DFT results

crystal & symmetry & case & functional & remark & result \\
\hline
rhombohedral WCu₅ & #155 & using the WPt₅ cell parameters & LAK & doubtful: the cells may be in different spin or electronic states, so their differences needn't come from the stated change & electronic DOS in a window of about ±0.2 eV centered on the Fermi energy 0.525 states/eV per atom \\
Sc2S3 & C2/c & - & DFT (PBEsol) & - & Debye temperature from elastic constants 452.4 K \\
monoclinic Y₇ScO₄ & #5 & - & HSE06 hybrid DFT & - & mean atomic volume 20 Å³/atom \\
tetragonal CaTiPt₂Sn & #119 & - & HISS & - & electronic DOS in a window of about ±0.2 eV centered on the Fermi energy 0.538 states/eV per atom \\
rhombohedral RbLi₂Sb & #166 & - & AM05 & - & electron effective mass 0.19 m0 \\
trigonal Ge₃Ga₃Sb₃SeS₂ & #157 & [112̄0] axis strained uniaxially by +2% & r2SCAN+D3(BJ) & without LO-TO splitting & top zone-centre optical mode 298 cm-1 \\
tetragonal ordered Ta₀.₅Nb₂.₅Ir & #139 & - & DFT (PBEsol) & - & theoretical density 12.81 g cm⁻³; mean distance to the closest neighbouring atom 2.780 Å; lattice parameter a 4.603 Å; cell parameter along the c axis 12.60 Å; average of the 8 shortest interatomic distances from the Ir site 2.773 Å \\
Ag2CdGeS4 & I-4 & +2.25% biaxial strain in the (001) plane & HSE06 hybrid DFT & - & minimum optical phonon frequency ω_min at the Γ point (imaginary modes negative) 33.35 cm-1 \\